compound; symmetry; method; polarization extinction ratio (PER) of the wire grid at 248 nm [dB]; TM transmittance of the wire-grid polarizer at 248 nm [%]
La6Ni6P16S; R3m; Meep, on r²SCAN; 34.5; 44